| crystal | space group | system | method | result | measured |
|---|---|---|---|---|---|
| orthorhombic SnMgF₄ | Cmc2₁, orthorhombic | - | r²SCAN + spin-orbit coupling | valence-band spin splitting Δv 6 meV; spin-splitting energy ΔE (CB) 1 meV | - |
| Ir2TaIn | P4/mmm | - | r²SCAN | avg. Bader vol. (Ir) 19.3 Å³; avg. Bader vol. (Ta) 12.3 Å³; avg. Bader vol. (In) 14.5 Å³ | - |
| orthorhombic In₄Rh₂CaSr | Amm2, orthorhombic | - | r²SCAN | position of the reflectivity dip 420 nm; reflectance at the dip 44 % | - |
| tetragonal IrRu₂Nb | P4/mmm, tetragonal | - | r²SCAN | Nb–Ru nearest-neighbor distance 2.74 Å; Ru–Ir nearest-neighbor distance 2.74 Å | - |
| monoclinic Nb₄IrCo₂Se₁₂ | C2/m, monoclinic | iridium-193 Mössbauer spectra | r²SCAN+rVV10 | isomer shift at Ir nuclei with respect to a metallic Ir absorber -0.94 mm/s | - |
| trigonal UHgTlBr₆ | P-31c, trigonal | - | r²SCAN+U | mh (∥ ab) 5.2 m₀; hole effective mass along the c axis 2.6 m₀ | - |
| Ir4Al | I4/m | - | r²SCAN | ΔEf -0.33 eV per atom | - |
| YTa3O9 | P21/m | - | r²SCAN | me* along b 0.71 m₀; effective mass mn* for electrons 25° away from the c axis 1.1 m₀; electron effective mass at 25° from the normal to the bc plane 3.0 m₀ | - |
| BaFePoO6 | C2 | - | r²SCAN+U | Ba 5p orbital occupancy per atom 5.9; barium 5p band centre (filled states only, valence band top at zero) -10.44 eV; Fe 3d orbital occupancy per atom 5.6; iron 3d band centre (filled states only, valence band top at zero) -5.65 eV; Po 6p orbital occupancy per atom 1.3; polonium 6p band centre (filled states only, valence band top at zero) -4.83 eV | - |
| cubic YLiRb₂F₆ | Fm-3m, cubic | - | r²SCAN | conduction-band effective mass 0.51 m₀ | - |
| hexagonal Al₃BC₃ | P6₃/mmc, hexagonal | - | r²SCAN | pressure derivative of the band gap 3.2 meV/GPa; calculated ∂Eg/∂(ln V) -0.51 eV; calculated change in the smallest direct energy gap per unit volumetric strain -0.17 eV; B 159 GPa | Al3BC3 (phase not stated): bulk modulus 123 GPa (ceramic) |
| TaNb2W5 | I4/mmm | - | r²SCAN | unsigned quadrupole coupling constant (QCC) of Nb 7.60 MHz; max. NQR freq. (Nb) 1.27 MHz | - |